When interstitial W inside the layer in free-standing monolayer WSe2 (2H) under 2% biaxial tension is calculated with r²SCAN+rVV10 (remark: the same atoms are lower as another defect; not checked against measurements), the binding energy of the free neutral atom to the sheet (positive if bound) is 3.96 eV.
When O adsorbed on free-standing single-layer 2H-MoTe₂ is calculated with r²SCAN+rVV10 (remark: the same atoms are lower as another defect; not checked against measurements), the binding energy of the free neutral atom to the sheet (positive if bound) is 2.75 eV.
When an adatom of O on free-standing monolayer 2H-WS2 is calculated with rev-vdW-DF2 (remark: not checked against measurements), the binding energy of the free neutral atom to the sheet (positive if bound) is 3.51 eV.
When Fe adatom on free-standing phosphorene is calculated with rev-vdW-DF2 (remark: the same atoms are lower as another defect; not checked against measurements), the binding energy of the free neutral atom to the sheet (positive if bound) is 3.21 eV.
When F atom adsorbed on the surface of a freestanding 1T-HfS₂ monolayer is calculated with r²SCAN+rVV10 (remark: depends on the cell's size; not checked against measurements), the binding energy of the free neutral atom to the sheet (positive if bound) is 2.49 eV.
We ran r²SCAN+rVV10 on an adatom of Sb on free-standing monolayer 2H-MoS2 (remark: not checked against measurements) and found that its binding energy of the free neutral atom to the sheet (positive if bound) is 0.28 eV.
When an adatom of Ag on free-standing monolayer 2H-MoSe2 is calculated with r²SCAN+rVV10 (remark: not checked against measurements), the binding energy of the free neutral atom to the sheet (positive if bound) is 0.85 eV.
When an interstitial Se atom located within the sheet of suspended monolayer InSe is calculated with r²SCAN+rVV10 (remark: not checked against measurements), the binding energy of the free neutral atom to the sheet (positive if bound) is 2.66 eV.
When interstitial S inside the layer in free-standing monolayer MoSSe (Janus 2H) is calculated with rev-vdW-DF2 (remark: the same atoms are lower as another defect; not checked against measurements), the binding energy of the free neutral atom to the sheet (positive if bound) is -1.52 eV.